DFT results

| compound | system | method | remark | result |
|---|---|---|---|---|
| N-decorated V_S near the interface between amorphous HfO2 and monolayer WS2 | 1.5 Å from interface 1 in monolayer WS2 | HSE06+D3(BJ) | one site in one model | net spin magnetic moment in charge state 0 1 Bohr magnetons; shortest bond length of the N atom, to W, charge state 0 2.002 Å; IAO charge on the nitrogen atom (q = 0) -0.65 e; highest Hirshfeld atomic spin density, on N, q = 0 0.28 Bohr magnetons |
| H-containing Au_Si complex near the interface of HfO2/SiO2 on Si0.75Ge0.25(001) coherently strained to Si | 3.0 Å into the Si0.75Ge0.25 from interface 1, its upper (001) face against SiO2 | DFT-HSE06 | one site in one model | net spin magnetic moment in charge state -2 0.00 Bohr magnetons |